First-principles data

Q: What does the study of doping limits (r2SCAN, against HSE06's band edges) give for zircon-type ZrSiO$_{4}$?
A: The n-type Fermi-level limit below E$_{C}$ is 0.28 eV, the p-type doping limit above the VBM is 0.92 eV and the lower of the n-type and p-type doping limits is 0.28 eV.

Q: What does the study of doping limits (r2SCAN, against HSE06's band edges) give for CdCu$_{2}$GeSeS$_{3}$ in Cm?
A: The n-type Fermi-level limit below E$_{C}$ is 0.47 eV and the p-type doping limit above the VBM is 0.24 eV.